Crystal & Space group & System & Method & Remark & Result & lab value \\
\hline
rhombohedral erbium oxyfluoride & - & - & PET-OMat-S+D3(BJ) (machine-learned potential) & - & atomic volume 12.7 Å^3/atom & - \\
Hf5Ir4Co & P4/mmm & - & LDA+SOC & not the ground state & DOS within ~0.2 eV of EF 0.878 states/eV per atom; largest atomic spin magnetic moment 0.114 μ_B; largest magnitude of the atomic orbital moment μL 0.006 μ_B & - \\
NaPbLaBr6 & P3 & - & B3LYP & - & calculated lowest direct bandgap 4.965 eV & - \\
Sc2Pt6B & Fm-3m & - & PET-MAD-S 1.6 (machine-learned potential) & - & atomic volume 15.2 Å^3/atom & - \\
Sr2IrInO6 & C2/m & - & r²SCAN & doubtful: it includes the strain energy of another functional's geometry & E_f -2.08 eV per atom & - \\
Pb3Sn2CdTe6 & C2/m & at a pressure of 1 GPa & HSE & - & cell parameter a 19.56 Å; length of lattice vector b 4.486 Å; c lattice constant 8.975 Å; mass per unit volume 7.542 g cm⁻³; average nearest-neighbor distance 3.121 Å; shortest center-to-vertex distance in the Cd coordination polyhedron 3.049 Å & - \\
Ir3Co4Ru & Cm & - & PET-OMat-S (machine-learned potential) & - & lowest optical-branch frequency at the BZ center (negative for an imaginary mode) 82.19 cm^-1 & - \\
Zr3PtPdNiCd3 & P-62m & - & GGA-PBEsol & - & atomic volume 18.1 Å^3/atom & - \\
Pt3Al5 & C2/m & - & r²SCAN & - & DOS within ~0.2 eV of EF 0.261 states/eV per atom & - \\
anti-La2O3-type magnesium nitride & - & (11-20) plane strained biaxially by +3% & BLYP & - & hole eff. mass (directional harmonic avg.) 0.389 m₀; strain energy 11.85 meV per atom; average in-plane stress (σxx + σyy)/2 (tensile > 0) 5.097 GPa & - \\
Hf2ZrGeO8 & I-42m & - & LDA & doubtful: it includes the strain energy of another functional's geometry & E_f -3.42 eV per atom & - \\
Zr2Si & I4/mcm & - & GGA-PBEsol & - & E_f -0.85 eV per atom & formation enthalpy = -210 kJ/mol (298 K) \\
HfZr2SiC4 & P3m1 & at a pressure of 5 GPa & GGA-PBEsol & - & hole eff. mass (directional harmonic avg.) 1.156 m₀ & - \\
RuTi4Al5 & P4/mmm & - & PET-MAD-S 1.6 (machine-learned potential) & without LO-TO splitting & ω_max(Γ) 340 cm^-1 & - \\
Rb2SBr4 & I4/mmm & strained +4.5% in shear between [100] and [001] & PBEsol+D3 & - & calculated lowest direct bandgap 1.734 eV & - \\
Ag2SbF8 & C2/m & - & OFR2 & - & DOS within ~0.4 eV of EF 0.268 states/eV per atom & - \\